Ga$_6$ZnHf (#123), neutral antisite gallium on the hafnium sublattice (GaHf), calculated in a cell of 32 atoms
functional: PBEsol
DOS near E$_F$ (about ±0.4 eV): 0.392 states/eV per atom

SnZnY$_2$ (#11), (010) surface plane, t$_{film}$ = 6.3 Å
functional: HSE06
DOS near E$_F$ (about ±0.2 eV): 0.681 states/eV per atom

AgAuZr$_2$ (#139)
functional: HSE06
calculated band gap: 0.00 eV

TiVCoAl (F-43m), (110) surface, 10.5 Å film
functional: TASK
remark: doubtful
max. atomic spin moment m$_s$: 2.625 Bohr magnetons

Zn$_2$RuY (#139), neutral zinc-site vacancy (VZn), calculated in a cell of 32 atoms
functional: WC
DOS near E$_F$ (about ±0.4 eV): 0.403 states/eV per atom

V$_3$Mg$_2$O$_8$ (#12), (100) surface plane, t$_{film}$ = 9.8 Å
functional: r2SCAN
calculated band gap: 0.31 eV

MoCaSr$_2$N$_4$ (#31), neutral antisite calcium on the strontium sublattice (CaSr), 32-atom supercell, elemental reference states
functional: MS-PBEl
remark: doubtful: it includes the strain energy of another functional's geometry
ΔE$_f$: -0.40 eV

PbK$_2$SeTe (#11), (010) surface plane, t$_{film}$ = 13.5 Å
functional: HSE06
calculated band gap: 1.83 eV

InMgCa (#62), neutral magnesium-site vacancy (VMg), 24-atom supercell, elemental reference states
functional: SevenNet-l3i5 (machine-learned potential)
ΔE$_f$: 0.97 eV

RuHfGe (#9), bismuth-on-germanium substitution (BiGe) (next to 3 Hf and 6 Ru), 1-in-12 replacement
functional: MACE-MPA-0 (machine-learned potential)
substitutional energy: 2.00 eV

CaMg3Zn (P21/m), (010) surface, 4.3 Å film
functional: PBEsol
surface energy γ: 0.78 J/m2

Al$_3$Pd (#62), (100) surface plane, t$_{film}$ = 13.4 Å
functional: LDA
remark: doubtful
DOS near E$_F$ (about ±0.2 eV): 0.347 states/eV per atom

Al$_5$W (#182), lead-on-aluminum substitution (PbAl) (site 1 of 3), 1-in-40 replacement
functional: LDA
DOS near E$_F$ (about ±0.4 eV): 0.205 states/eV per atom

TlYSSe (#186), (11$\bar{2}$0) surface plane, t$_{film}$ = 8.0 Å
functional: PBEsol
surface energy γ: 0.61 J/m2

L10 IrV (#123), chromium-on-iridium substitution (Cr$_\text{Ir}$), 1-in-16 replacement
functional: PBEsol
DOS near E$_F$ (about ±0.4 eV): 1.066 states/eV per atom
spin polarization around the Fermi energy: 1.22 %
total magnetization of the cell: 0.878 Bohr magnetons
max. atomic spin moment m$_s$: 1.284 Bohr magnetons

CdCa$_2$I$_6$ (#12)
functional: r2SCAN+D3(BJ)
remark: doubtful
CBM effective mass: 0.41 m_e